{"formula": "CdI2-type S₂Si", "sg": "P3̄m1", "case": "molybdenum on the silicon site (Mo_Si), 1-in-9 replacement", "xc": "PET-OMat-S (machine-learned potential)", "remark": "doubtful: it includes the strain energy of another functional's geometry", "energy of substitution [eV]": 0.87}
{"formula": "PtSbSe", "sg": "Pmn21", "xc": "r2SCAN", "length of lattice vector a [Å]": 4.077, "lattice parameter b [Å]": 5.236, "unit cell dimension c [Å]": 6.358, "density [g/cm3]": 9.684, "mean nearest-neighbour distance [Å]": 2.620, "shortest interatomic distance [Å]": 2.614}
{"formula": "GaY₃Zn₂", "case": "(110) thin film, about 8 Å thick, with indium in place of the outermost gallium", "xc": "HSEsol", "calculated band gap [eV]": 0.00}
{"formula": "FeWO4Cl", "sg": "P4/nmm", "xc": "PBEsol", "remark": "not the ground state", "calculated widest band gap in the vicinity of the Fermi level [eV]": 0.597, "calculated energy of the lowest unoccupied state relative to the highest occupied state [eV]": 0.597}
{"formula": "Mo₃Te₈Ti", "sg": "Pmm2", "case": "iodine on the tellurium site (I_Te) (site 3 of 4), 1-in-16 replacement", "xc": "PET-MAD-S 1.6 (machine-learned potential)", "remark": "doubtful: it includes the strain energy of another functional's geometry", "energy of substitution [eV]": -0.21}
{"formula": "(0 0 1)-oriented O₄ScTa surface", "sg": "P2₁", "case": "film thickness 15.4 Å", "xc": "r2SCAN", "IP [eV]": 4.62}
{"formula": "In₃Mg₁₉Sn₂", "sg": "P1", "case": "near configuration", "xc": "PBEsol", "electronic DOS in a window of about ±0.4 eV centered on the Fermi energy [states/eV per atom]": 0.425}
{"formula": "Ge₃HfO₈", "sg": "P2/m", "xc": "B1WC", "calculated widest band gap in the vicinity of the Fermi level [eV]": 3.173, "calculated energy of the lowest unoccupied state relative to the highest occupied state [eV]": 3.173}